DFT results

Task: estimate the r2SCAN and r2SCAN+rVV10 result for Ge5F12 [P21/c].
Answer: ε$_{∞}$ 2.78, lattice contribution to the permittivity ε$_{latt}$ 17.9, optical refractive index 1.67, optical birefringence 0.028, normal-incidence reflectivity from ε$_{∞}$ 0.063 and electronic part of the polarisability (α$_{el}$) 21.4 Å³ per formula unit

Task: estimate the r²SCAN result for CaCuO$_{2}$ [Cmcm, No. 63].
Answer: r.m.s. amplitude of vibration of oxygen parallel to the a axis at 298 K 0.115 Å, RMS atomic displacement (O, b axis, 298 K) 0.071 Å and rms displacement of O along c at 298 K 0.079 Å

Q: What does r2SCAN + spin-orbit coupling give for electron transport in Ba$_{3}$Hf$_{2}$TiO$_{9}$ [P$\bar{3}$m1, No. 164]?
A: The maximum power factor per unit relaxation time (PF/τ) at 300 K is 24 ×10¹⁰ W/(m K² s), the maximum power factor per unit relaxation time (PF/τ) at 600 K is 54 ×10¹⁰ W/(m K² s) and the maximum power factor per unit relaxation time (PF/τ) at 900 K is 70 ×10¹⁰ W/(m K² s).

Task: estimate the r2SCAN+U result for MgMn$_{2}$SnO$_{6}$ [R3, No. 146] (temp. 300 K).
Answer: median mean free path of heat-carrying phonons 60 nm, median group velocity of heat-carrying phonons 3.7 km s⁻¹ and thermal-conductivity-weighted median phonon lifetime 12 ps